With HSE06 (partly with r²SCAN force constants) + T-matrix and Boltzmann transport, we obtain for Ge_In in indium(III) arsenide (charge +1, no free-carrier scattering, 1e20 defects/cm³) (remark: the same calculation in r2SCAN missed its lab check on dopants that give free carriers; the defect's scattering is probably a little low) a mean phonon-defect scattering rate τ⁻¹ at a frequency of 0.5 THz of 0.024 ns⁻¹, a mean phonon-defect scattering rate τ⁻¹ at a frequency of 1 THz of 0.71 ns⁻¹, a mean phonon-defect scattering rate τ⁻¹ at a frequency of 1.5 THz of 12 ns⁻¹ and a mean phonon-defect scattering rate τ⁻¹ at a frequency of 2 THz of 50 ns⁻¹.
With HSE06 (partly with r²SCAN force constants) + T-matrix and Boltzmann transport, we obtain for H_i in magnesia (charge +1, no free-carrier scattering, 1e20 defects/cm³) (remark: the same calculation in r2SCAN missed its lab check on dopants that give free carriers; the defect's scattering is probably a little low) a mean phonon-defect scattering rate τ⁻¹ at a frequency of 2 THz of 1.5 ns⁻¹, a mean phonon-defect scattering rate τ⁻¹ at a frequency of 3 THz of 9.2 ns⁻¹, a mean phonon-defect scattering rate τ⁻¹ at a frequency of 4 THz of 35 ns⁻¹, a mean phonon-defect scattering rate τ⁻¹ at a frequency of 6 THz of 120 ns⁻¹, a mean phonon-defect scattering rate τ⁻¹ at a frequency of 8 THz of 90 ns⁻¹ and a mean phonon-defect scattering rate τ⁻¹ at a frequency of 12 THz of 120 ns⁻¹.
Calculations on Mg on Si's site in 3C-SiC in F-43m (charge -2, no free-carrier scattering, 1e20 defects/cm³) with HSE06 (partly with r²SCAN force constants) + T-matrix and Boltzmann transport (remark: the same calculation in r2SCAN missed its lab check on dopants that give free carriers; the defect's scattering is probably a little low) yield a mean phonon-defect scattering rate τ⁻¹ at a frequency of 2 THz of 0.068 ns⁻¹, a mean phonon-defect scattering rate τ⁻¹ at a frequency of 3 THz of 0.33 ns⁻¹, a mean phonon-defect scattering rate τ⁻¹ at a frequency of 4 THz of 1.2 ns⁻¹, a mean phonon-defect scattering rate τ⁻¹ at a frequency of 6 THz of 13 ns⁻¹, a mean phonon-defect scattering rate τ⁻¹ at a frequency of 8 THz of 98 ns⁻¹ and a mean phonon-defect scattering rate τ⁻¹ at a frequency of 12 THz of 55 ns⁻¹.
Calculations on O_N in β-silicon nitride in P63/m (2c (on the threefold axis) N site, charge -1, no free-carrier scattering, 1e20 defects/cm³) with r²SCAN + T-matrix and Boltzmann transport (remark: this method missed its lab check on dopants that give free carriers; the defect's scattering is probably a little low; this method makes the pure crystal's conductivity far too high) yield a mean phonon-defect scattering rate τ⁻¹ at a frequency of 2 THz of 0.44 ns⁻¹, a mean phonon-defect scattering rate τ⁻¹ at a frequency of 3 THz of 6.4 ns⁻¹, a mean phonon-defect scattering rate τ⁻¹ at a frequency of 4 THz of 8.2 ns⁻¹, a mean phonon-defect scattering rate τ⁻¹ at a frequency of 6 THz of 130 ns⁻¹, a mean phonon-defect scattering rate τ⁻¹ at a frequency of 8 THz of 130 ns⁻¹ and a mean phonon-defect scattering rate τ⁻¹ at a frequency of 12 THz of 140 ns⁻¹.
Calculations on Sr on Al's site in wurtzite AlN in P63mc (charge -1, no free-carrier scattering, 1e20 defects/cm³) with PBEsol (partly with r²SCAN force constants) + T-matrix and Boltzmann transport (remark: the same calculation in r2SCAN missed its lab check on dopants that give free carriers; the defect's scattering is probably a little low) yield a mean phonon-defect scattering rate τ⁻¹ at a frequency of 2 THz of 7.2 ns⁻¹, a mean phonon-defect scattering rate τ⁻¹ at a frequency of 3 THz of 600 ns⁻¹, a mean phonon-defect scattering rate τ⁻¹ at a frequency of 4 THz of 140 ns⁻¹, a mean phonon-defect scattering rate τ⁻¹ at a frequency of 6 THz of 100 ns⁻¹, a mean phonon-defect scattering rate τ⁻¹ at a frequency of 8 THz of 120 ns⁻¹ and a mean phonon-defect scattering rate τ⁻¹ at a frequency of 12 THz of 100 ns⁻¹.
With HSE06 (partly with r²SCAN force constants) + T-matrix and Boltzmann transport, we obtain for F_P in zinc-blende boron phosphide (neutral, F relaxed off the site, 1e20 defects/cm³) (remark: the same calculation in r2SCAN missed its lab check; from a small supercell, whose images affect the defect strongly) a mean phonon-defect scattering rate τ⁻¹ at a frequency of 1.5 THz of 0.29 ns⁻¹, a mean phonon-defect scattering rate τ⁻¹ at a frequency of 2 THz of 1.0 ns⁻¹, a mean phonon-defect scattering rate τ⁻¹ at a frequency of 3 THz of 10 ns⁻¹, a mean phonon-defect scattering rate τ⁻¹ at a frequency of 4 THz of 340 ns⁻¹, a mean phonon-defect scattering rate τ⁻¹ at a frequency of 6 THz of 110 ns⁻¹ and a mean phonon-defect scattering rate τ⁻¹ at a frequency of 8 THz of 140 ns⁻¹.
With PBEsol (partly with r²SCAN force constants) + T-matrix and Boltzmann transport, we obtain for P on Ga's site in zinc-blende GaAs in F-43m (charge +1, 1 unpaired electron, no free-carrier scattering, 1e20 defects/cm³) (remark: the same calculation in r2SCAN missed its lab check on dopants that give free carriers; the defect's scattering is probably a little low; leaves out scattering by the defect's spin or reorientation; from a small supercell, whose images affect the defect strongly) a mean phonon-defect scattering rate τ⁻¹ at a frequency of 0.5 THz of 0.20 ns⁻¹, a mean phonon-defect scattering rate τ⁻¹ at a frequency of 1 THz of 5.2 ns⁻¹, a mean phonon-defect scattering rate τ⁻¹ at a frequency of 1.5 THz of 69 ns⁻¹, a mean phonon-defect scattering rate τ⁻¹ at a frequency of 2 THz of 57 ns⁻¹, a mean phonon-defect scattering rate τ⁻¹ at a frequency of 3 THz of 36 ns⁻¹ and a mean phonon-defect scattering rate τ⁻¹ at a frequency of 4 THz of 26 ns⁻¹.
Calculations on Mo on B's site in BN in F-43m (charge +1, 2 unpaired electrons, no free-carrier scattering, 1e20 defects/cm³) with r²SCAN + T-matrix and Boltzmann transport (remark: this method missed its lab check on dopants that give free carriers; the defect's scattering is probably a little low; leaves out scattering by the defect's spin or reorientation) yield a mean phonon-defect scattering rate τ⁻¹ at a frequency of 3 THz of 4.9 ns⁻¹, a mean phonon-defect scattering rate τ⁻¹ at a frequency of 4 THz of 100 ns⁻¹, a mean phonon-defect scattering rate τ⁻¹ at a frequency of 6 THz of 110 ns⁻¹, a mean phonon-defect scattering rate τ⁻¹ at a frequency of 8 THz of 52 ns⁻¹, a mean phonon-defect scattering rate τ⁻¹ at a frequency of 12 THz of 74 ns⁻¹ and a mean phonon-defect scattering rate τ⁻¹ at a frequency of 16 THz of 110 ns⁻¹.
Calculations on N_O in beta-gallium(III) oxide (threefold (two tetrahedral Ga neighbors) O site, neutral, 1 unpaired electron, 1e20 defects/cm³) with HSE06 (partly with r²SCAN force constants) + T-matrix and Boltzmann transport (remark: the same calculation in r2SCAN missed its lab check; leaves out scattering by the defect's spin or reorientation) yield a mean phonon-defect scattering rate τ⁻¹ at a frequency of 1.5 THz of 0.086 ns⁻¹, a mean phonon-defect scattering rate τ⁻¹ at a frequency of 2 THz of 0.30 ns⁻¹, a mean phonon-defect scattering rate τ⁻¹ at a frequency of 3 THz of 1.3 ns⁻¹, a mean phonon-defect scattering rate τ⁻¹ at a frequency of 4 THz of 6.1 ns⁻¹ and a mean phonon-defect scattering rate τ⁻¹ at a frequency of 6 THz of 18 ns⁻¹.
Calculations on Re_C in carbon in Fd-3m (charge -1, no free-carrier scattering, 1e20 defects/cm³) with PBEsol (partly with r²SCAN force constants) + T-matrix and Boltzmann transport (remark: the same calculation in r2SCAN missed its lab check on dopants that give free carriers; from a small supercell, whose images affect the defect strongly) yield a mean phonon-defect scattering rate τ⁻¹ at a frequency of 4 THz of 170 ns⁻¹, a mean phonon-defect scattering rate τ⁻¹ at a frequency of 6 THz of 130 ns⁻¹, a mean phonon-defect scattering rate τ⁻¹ at a frequency of 8 THz of 47 ns⁻¹, a mean phonon-defect scattering rate τ⁻¹ at a frequency of 12 THz of 54 ns⁻¹, a mean phonon-defect scattering rate τ⁻¹ at a frequency of 16 THz of 140 ns⁻¹ and a mean phonon-defect scattering rate τ⁻¹ at a frequency of 24 THz of 120 ns⁻¹.
Calculations on P_O in sapphire (aluminum oxide) (charge -1, no free-carrier scattering, 1e20 defects/cm³) with HSE06 (partly with r²SCAN force constants) + T-matrix and Boltzmann transport (remark: the same calculation in r2SCAN missed its lab check on dopants that give free carriers; the defect's scattering is probably a little low) yield a mean phonon-defect scattering rate τ⁻¹ at a frequency of 2 THz of 1.5 ns⁻¹, a mean phonon-defect scattering rate τ⁻¹ at a frequency of 3 THz of 9.2 ns⁻¹, a mean phonon-defect scattering rate τ⁻¹ at a frequency of 4 THz of 46 ns⁻¹, a mean phonon-defect scattering rate τ⁻¹ at a frequency of 6 THz of 270 ns⁻¹, a mean phonon-defect scattering rate τ⁻¹ at a frequency of 8 THz of 220 ns⁻¹ and a mean phonon-defect scattering rate τ⁻¹ at a frequency of 12 THz of 230 ns⁻¹.
With r²SCAN + T-matrix and Boltzmann transport, we obtain for Cr on Ge's site in diamond-cubic Ge in Fd-3m (charge -1, 3 unpaired electrons, no free-carrier scattering, 1e20 defects/cm³) (remark: this method missed its lab check on dopants that give free carriers; leaves out scattering by the defect's spin or reorientation) a mean phonon-defect scattering rate τ⁻¹ at a frequency of 0.5 THz of 1.3 ns⁻¹, a mean phonon-defect scattering rate τ⁻¹ at a frequency of 1 THz of 210 ns⁻¹, a mean phonon-defect scattering rate τ⁻¹ at a frequency of 1.5 THz of 74 ns⁻¹, a mean phonon-defect scattering rate τ⁻¹ at a frequency of 2 THz of 82 ns⁻¹, a mean phonon-defect scattering rate τ⁻¹ at a frequency of 3 THz of 69 ns⁻¹ and a mean phonon-defect scattering rate τ⁻¹ at a frequency of 4 THz of 11 ns⁻¹.
Calculations on B_Ga in indium gallium zinc oxide in R3m (ordered model, charge +2, B relaxed off the site, no free-carrier scattering, 1e20 defects/cm³) with PBEsol (partly with r²SCAN force constants) + T-matrix and Boltzmann transport (remark: the same calculation in r2SCAN missed its lab check on dopants that give free carriers; the defect's scattering is probably a little low; the real, disordered material conducts heat much less well) yield a mean phonon-defect scattering rate τ⁻¹ at a frequency of 0.5 THz of 0.10 ns⁻¹, a mean phonon-defect scattering rate τ⁻¹ at a frequency of 1 THz of 1.5 ns⁻¹, a mean phonon-defect scattering rate τ⁻¹ at a frequency of 1.5 THz of 9.0 ns⁻¹, a mean phonon-defect scattering rate τ⁻¹ at a frequency of 2 THz of 39 ns⁻¹, a mean phonon-defect scattering rate τ⁻¹ at a frequency of 3 THz of 88 ns⁻¹ and a mean phonon-defect scattering rate τ⁻¹ at a frequency of 4 THz of 96 ns⁻¹.
Calculations on V_As in aluminum arsenide (charge +1, no free-carrier scattering, 1e20 defects/cm³) with HSE06 (partly with r²SCAN force constants) + T-matrix and Boltzmann transport (remark: the same calculation in r2SCAN missed its lab check on dopants that give free carriers; the defect's scattering is probably a little low; a lower structure may have been missed; this charge state may not be the stable one; rough, as an atom is too loosely held to be harmonic) yield a mean phonon-defect scattering rate τ⁻¹ at a frequency of 0.5 THz of 1.9 ns⁻¹, a mean phonon-defect scattering rate τ⁻¹ at a frequency of 1 THz of 760 ns⁻¹, a mean phonon-defect scattering rate τ⁻¹ at a frequency of 1.5 THz of 39 ns⁻¹, a mean phonon-defect scattering rate τ⁻¹ at a frequency of 2 THz of 30 ns⁻¹, a mean phonon-defect scattering rate τ⁻¹ at a frequency of 3 THz of 69 ns⁻¹ and a mean phonon-defect scattering rate τ⁻¹ at a frequency of 4 THz of 96 ns⁻¹.
With HSE06 (partly with r²SCAN force constants) + T-matrix and Boltzmann transport, we obtain for C on Zn's site in wurtzite ZnO in P63mc (charge +2, C relaxed off the site, no free-carrier scattering, 1e20 defects/cm³) (remark: the same calculation in r2SCAN missed its lab check on dopants that give free carriers; the defect's scattering is probably a little low; rough, as an atom is too loosely held to be harmonic) a mean phonon-defect scattering rate τ⁻¹ at a frequency of 1.5 THz of 190 ns⁻¹, a mean phonon-defect scattering rate τ⁻¹ at a frequency of 2 THz of 140 ns⁻¹, a mean phonon-defect scattering rate τ⁻¹ at a frequency of 3 THz of 120 ns⁻¹ and a mean phonon-defect scattering rate τ⁻¹ at a frequency of 4 THz of 130 ns⁻¹.
With PBEsol (partly with r²SCAN force constants) + T-matrix and Boltzmann transport, we obtain for C_Ge in zinc-blende Ge0.5Si0.5 (ordered model, neutral, 1e20 defects/cm³) (remark: the same calculation in r2SCAN missed its lab check; the real, disordered material conducts heat much less well) a mean phonon-defect scattering rate τ⁻¹ at a frequency of 0.5 THz of 0.0097 ns⁻¹, a mean phonon-defect scattering rate τ⁻¹ at a frequency of 1 THz of 0.16 ns⁻¹, a mean phonon-defect scattering rate τ⁻¹ at a frequency of 1.5 THz of 0.97 ns⁻¹, a mean phonon-defect scattering rate τ⁻¹ at a frequency of 2 THz of 5.1 ns⁻¹, a mean phonon-defect scattering rate τ⁻¹ at a frequency of 3 THz of 68 ns⁻¹ and a mean phonon-defect scattering rate τ⁻¹ at a frequency of 4 THz of 89 ns⁻¹.
Calculations on Si_Sn in tetragonal rutile stannic oxide (neutral, 1e20 defects/cm³) with r²SCAN + T-matrix and Boltzmann transport (remark: this method missed its lab check) yield a mean phonon-defect scattering rate τ⁻¹ at a frequency of 1.5 THz of 0.91 ns⁻¹, a mean phonon-defect scattering rate τ⁻¹ at a frequency of 2 THz of 2.8 ns⁻¹, a mean phonon-defect scattering rate τ⁻¹ at a frequency of 3 THz of 16 ns⁻¹, a mean phonon-defect scattering rate τ⁻¹ at a frequency of 4 THz of 44 ns⁻¹, a mean phonon-defect scattering rate τ⁻¹ at a frequency of 6 THz of 92 ns⁻¹ and a mean phonon-defect scattering rate τ⁻¹ at a frequency of 8 THz of 110 ns⁻¹.
Calculations on Nb_Hf in monoclinic hafnia in P21/c (charge +1, no free-carrier scattering, 1e20 defects/cm³) with r²SCAN + T-matrix and Boltzmann transport (remark: this method missed its lab check on dopants that give free carriers; the defect's scattering is probably a little low; the host's anharmonic force constants fit less well than usual) yield a mean phonon-defect scattering rate τ⁻¹ at a frequency of 1.5 THz of 0.51 ns⁻¹, a mean phonon-defect scattering rate τ⁻¹ at a frequency of 2 THz of 1.6 ns⁻¹, a mean phonon-defect scattering rate τ⁻¹ at a frequency of 3 THz of 8.3 ns⁻¹, a mean phonon-defect scattering rate τ⁻¹ at a frequency of 4 THz of 24 ns⁻¹, a mean phonon-defect scattering rate τ⁻¹ at a frequency of 6 THz of 47 ns⁻¹ and a mean phonon-defect scattering rate τ⁻¹ at a frequency of 8 THz of 81 ns⁻¹.
With PBEsol (partly with r²SCAN force constants) + T-matrix and Boltzmann transport, we obtain for K_Ga in gallium(III) nitride (charge -2, no free-carrier scattering, 1e20 defects/cm³) (remark: the same calculation in r2SCAN missed its lab check on dopants that give free carriers; the defect's scattering is probably a little low) a mean phonon-defect scattering rate τ⁻¹ at a frequency of 1 THz of 0.36 ns⁻¹, a mean phonon-defect scattering rate τ⁻¹ at a frequency of 1.5 THz of 2.0 ns⁻¹, a mean phonon-defect scattering rate τ⁻¹ at a frequency of 2 THz of 8.8 ns⁻¹, a mean phonon-defect scattering rate τ⁻¹ at a frequency of 3 THz of 160 ns⁻¹, a mean phonon-defect scattering rate τ⁻¹ at a frequency of 4 THz of 86 ns⁻¹ and a mean phonon-defect scattering rate τ⁻¹ at a frequency of 6 THz of 56 ns⁻¹.
With PBEsol (partly with r²SCAN force constants) + T-matrix and Boltzmann transport, we obtain for Na_i in cubic boron arsenide (charge +1, no free-carrier scattering, 1e20 defects/cm³) (remark: the same calculation in r2SCAN missed its lab check on dopants that give free carriers) a mean phonon-defect scattering rate τ⁻¹ at a frequency of 1.5 THz of 0.16 ns⁻¹, a mean phonon-defect scattering rate τ⁻¹ at a frequency of 2 THz of 0.57 ns⁻¹, a mean phonon-defect scattering rate τ⁻¹ at a frequency of 3 THz of 3.9 ns⁻¹, a mean phonon-defect scattering rate τ⁻¹ at a frequency of 4 THz of 25 ns⁻¹, a mean phonon-defect scattering rate τ⁻¹ at a frequency of 6 THz of 99 ns⁻¹ and a mean phonon-defect scattering rate τ⁻¹ at a frequency of 8 THz of 77 ns⁻¹.